First-principles data

At the PBEsol+SOC level, FeCoPd2 (I4/mmm) shows a density of states within about 0.2 eV of the Fermi energy of 0.773 states/eV per atom, a largest atomic spin magnetic moment of 2.974 μB and a max. abs. orbital moment on a single atom of 0.097 μB.

At the HSEsol+SOC level, a slab cut parallel to the (11-20) plane of Sc2SiS (around 7 Å thick, {110} surface in the parent cubic setting) shows a density of states within about 0.2 eV of the Fermi energy of 0.331 states/eV per atom.

At the hybrid DFT (HSE06) level, the La3Zn2Ga(100) surface (Cmmm) (10.5 Å thin film) shows a density of states within about 0.2 eV of the Fermi energy of 0.580 states/eV per atom.

According to DFT (r2SCAN), the WAlO4(001) surface (P21/c) (10.0 Å thin film) has a density of states within about 0.2 eV of the Fermi energy of 0.412 states/eV per atom.

At the rVV10 level, a two-dimensional structure of TiSnS3Se (Cm) (layer count 1) shows a density of states within about 0.2 eV of the Fermi energy of 0.210 states/eV per atom.

According to DFT (r2SCAN), a slab cut parallel to the (110) plane of SrLa4Ag5 (thickness t ≈ 8 Å) has a density of states within about 0.2 eV of the Fermi energy of 1.009 states/eV per atom.

According to DFT-LDA, Mg5Zn (P4/mmm) has a density of states within about 0.2 eV of the Fermi energy of 0.423 states/eV per atom.

At the hybrid DFT (HSE06) level, the (100) surface of LaPd4Sn2 (P42/mnm) (8.0 Å film) shows a density of states within about 0.2 eV of the Fermi energy of 0.370 states/eV per atom.

According to DFT (r2SCAN), MgScRhPd (F-43m) has a density of states within about 0.2 eV of the Fermi energy of 0.481 states/eV per atom and an avg. Fermi velocity vF of 4.252 10⁵ m/s.

At the BEEF-vdW level, the HfAu2Al(10-10) surface (P63/mmc) (11.4 Å thin film) (remark: doubtful) shows a density of states within about 0.2 eV of the Fermi energy of 0.505 states/eV per atom.

At the r2SCAN+SOC level, the La2Ir2Pt2P3(100) surface (I-4m2) (8.2 Å thin film) shows a density of states within about 0.2 eV of the Fermi energy of 0.436 states/eV per atom.

At the hybrid DFT (HSE06) level, the (010) surface of Ta2Mo2C3 (C2/m) (4.6 Å film) (remark: doubtful) shows a density of states within about 0.2 eV of the Fermi energy of 0.313 states/eV per atom.

According to hybrid DFT (HSE06), Co2Pd3Ni4 (C2/m) has a density of states within about 0.2 eV of the Fermi energy of 0.314 states/eV per atom, a spin polarisation of the electronic states near the Fermi level of -38.65 % and a largest atomic spin magnetic moment of 2.343 μB.

At the hybrid DFT (HSE06) level, the ScNiAl4(110) surface (P21/m) (11.4 Å thin film) shows a density of states within about 0.2 eV of the Fermi energy of 0.342 states/eV per atom.

At the DFT (r2SCAN) level, the RhCu3(100) surface (I4/mmm) (3.7 Å thin film) shows a density of states within about 0.2 eV of the Fermi energy of 0.723 states/eV per atom.

According to r2SCAN+D3(BJ)-ATM, the ScZrSnC(11-20) surface (P-6m2) (8.3 Å thin film) has a density of states within about 0.2 eV of the Fermi energy of 0.568 states/eV per atom.